Compound	Case	Theory	Remark	Harmonic vibrational frequency [cm⁻¹]
α-cristobalite SiO2(101) with 4.9 single silanols per nm²	band of the bend of OH bonded to Hf and Si (one mode per cell) at the reacting site after the step O-H* + Hf(OEt)4 → O-Hf(OEt)3* + EtOH, 1.6 nm² cell	rev-vdW-DF2	such values missed their lab check in r2SCAN+rVV10; the product may have lower forms	892